Computed values

r2SCAN meta-GGA gives the point defect Pd<sub>Pt</sub> (q = 0) in intermetallic Sc<sub>5</sub>PtPd<sub>2</sub> in Fmmm (32-atom simulation cell) a mean outward shift of the defect site's first shell of neighbours of 0.036 Å and a largest shift of a host atom of 0.041 Å. r2SCAN meta-GGA predicts that the point defect Te<sub>Sc</sub> (q = 0) in scandium telluride (ScTe) in P4/nmm (32-atom simulation cell) has a mean outward shift of the defect site's first shell of neighbours of -0.014 Å and a largest shift of a host atom of 0.743 Å.